Simulation summary

With r²SCAN with half a core hole, we obtain for an O atom (of a hydroxyl; neighbours In at 2.06 Å (which has 5 O), In at 2.10 Å (6 O); H at 0.988 Å; 0.99 Å from the defect) at interstitial H (charge +1; as a hydroxyl; nearest metals In at 2.6 Å, In at 2.6 Å, Ga at 2.8 Å, Zn at 3.1 Å and In at 3.1 Å) in low-density a-InGaZnO₄ (ρ = 5.53 g/cm³) (remark: such values missed their lab check; a learned potential made the glass; includes a lasting rearrangement of the glass) a ΔE_onset (O K-edge XAS, relative to the same atom without the defect) of 1.41 eV and an O K-edge XAS centroid shift vs. the same atom in the defect-free structure of 1.64 eV.